First-principles data

Task: estimate the DFT (PBEsol) result for cubic AgSn3P4 in Pm-3m, cubic.
Answer: E_form 0.0 eV atom⁻¹